Calculated properties

[MACE-MPA-0 (machine-learned potential)] Ni3Ga2Sb2 (C2/m), (110) surface, 3.6 Å film: surface energy per unit area = 0.70 J/m²
[PBE+D3(BJ)] ZrTiS6 (Pm), sheet, 1 layer (remark: doubtful): EA = 5.18 eV
[RPBE] ordered Sn0.125Ge0.875 (P-43m), neutral point defect V_Sn, 32-atom cell, Ge-rich: defect formation enthalpy ΔH_f = 2.48 eV
[LDA] T2-Al2MgC2, point defect Ag_Mg, 1 in 9 (remark: doubtful): total magnetization of the cell = 0.978 μB, largest atomic spin magnetic moment = 0.159 μB
[PET-OMAD-S (machine-learned potential)] Sn2CGe (R3m), neutral point defect V_Sn (3-fold site), 28-atom cell, from the pure elements: defect formation enthalpy ΔH_f = 2.83 eV
[PET-OMAD-S+D3(BJ) (machine-learned potential)] IrSi (P2_13), neutral point defect V_Ir, 32-atom cell, Ir-rich: defect formation enthalpy ΔH_f = 1.49 eV
[PBEsol] TiCuGe(100) slab (Cmcm), 5.6 Å film: work function = 3.97 eV
[r²SCAN] Sn2SiGe3 (P3m1), Al substituting for Sn (next to 3 Ge and 1 Si), 1 in 8: substitution energy E_sub = -0.08 eV
[PBEsol] Mg5CdO6 (R3): mass density = 3.647 g/cc, mean nearest-neighbor separation = 1.989 Å, a = 5.781 Å, c-axis lattice parameter = 15.57 Å, mean Mg–neighbor distance (4 nearest neighbors) = 1.984 Å
[PBEsol] monoclinic NiNaO2(100) slab, 7.5 Å film: work function = 5.28 eV
[PBE] Al4Cu(001) slab (C2/m), 11.9 Å film: calculated band gap = 0.00 eV
[PBEsol] ZnSiO3 (C2/m), neutral Zn vacancy, 30-atom cell: average outward breathing displacement of the defect's nearest neighbours = 0.118 Å, maximum displacement of a host atom from its unrelaxed position = 0.252 Å
[HSE06@PBE] ordered Sr0.25Ca0.75F2 (Pm-3m), point defect O_F, 6.25% O: calculated widest gap in the density of states around E_F = 4.235 eV, calculated electronic gap between occupied and empty levels = 3.482 eV, total magnetization of the cell = 1 μB, largest atomic spin magnetic moment = 0.494 μB
[r2SCAN+rVV10] ordered Hf0.5Zr0.5C (R-3m), point defect Ge_C, 1 in 32 (remark: doubtful: the k-mesh, or the interpolation on it, may be too coarse): electronic density of states near the Fermi level (within about 0.4 eV) = 0.091 states/eV per atom
[PET-OMat-S+D3(BJ) (machine-learned potential)] ordered K0.6Na0.4Cl (Immm): cell volume per atom = 27.1 Å^3/atom
[r²SCAN] A-La2O3(11-20) slab, 3.9 Å film: EA = 1.04 eV [measured: La2O3 (P-3m1): electron affinity = 1.9 eV]
[PET-OMat-S (machine-learned potential)] wurtzite InP(10-10) slab, 7.1 Å film: surface energy per unit area = 0.50 J/m² [measured: InP (F-43m): surface energy = 0.86 J/m² ((110) face, fracture surface energy)]
[SCAN] SnSi5C6 (P3m1), neutral point defect V_Si (site 5 of 5), 36-atom cell (remark: doubtful: the moment doesn't fit the electron count, so bands are partly filled on this k-mesh): total magnetization of the cell = 3.54 μB, largest atomic spin magnetic moment = 0.441 μB
[PBE] D022-Ga3Ti(100) slab, 3.7 Å film (remark: doubtful: it includes the strain energy of another functional's geometry): surface energy per unit area = 1.44 J/m²
[PBE+D3(BJ)] PtSn2SSe5 (Cm): a = 6.514 Å, lattice parameter b = 11.31 Å, c-axis lattice parameter = 5.808 Å, angle between the a and c axes of the conventional cell = 91.39 °
[PBEsol] TaZrC2 (R-3m): a = 3.211 Å, c-axis lattice parameter = 15.81 Å
[LDA] Zn2PBr (R3m), sheet, 1 layer: calculated minimum direct band gap = 0.248 eV
[PBEsol] Pb5SnS3Se3 (P1), Br substituting for S (next to 5 Pb and 1 Sn), 1 in 6: calculated electronic gap between occupied and empty levels = 0.000 eV
[LDA] ordered W0.25Mo0.75(010) slab (Immm), 4.4 Å film: electronic density of states near the Fermi level (within about 0.2 eV) = 1.085 states/eV per atom
[LDA] VF4, point defect O_F (1-fold site) in a sheet, 6.25% O: VBM depth below vacuum = 7.52 eV
[PBE] L12 Ag3Au (Pm-3m), (111) surface, 4.7 Å film (remark: doubtful): electronic density of states near the Fermi level (within about 0.2 eV) = 0.272 states/eV per atom
[PBE] Au4Cu (R-3m): electronic density of states near the Fermi level (within about 0.2 eV) = 0.293 states/eV per atom
[r²SCAN] SnSiGe2 (P-4m2), Ga substituting for Sn, 25% Ga: a = 4.056 Å, c-axis lattice parameter = 5.851 Å, doped-site bond distance d_avg, averaged over the 4 nearest neighbours = 2.465 Å, per-atom volume change ΔV/V_0 = -2.758 %
[HSE06] ordered Hf0.75Ti0.25O2 (C222) (remark: doubtful: it includes the strain energy of another functional's geometry): E_mix (ref. TiO2 and HfO2, both I41/amd) = 16.65 meV/atom
[PBEsol] LiSb (P4/mmm), point defect Ga_Li, 1 in 16 (remark: doubtful): electronic density of states near the Fermi level (within about 0.4 eV) = 0.357 states/eV per atom
[PBE+D3(BJ)] BeSiCTe (R3m), sheet, 4 layers: cleavage energy = 0.66 J/m²
[PET-OMat-S (machine-learned potential)] Ag3As (P6_3/mmc): cell volume per atom = 18.1 Å^3/atom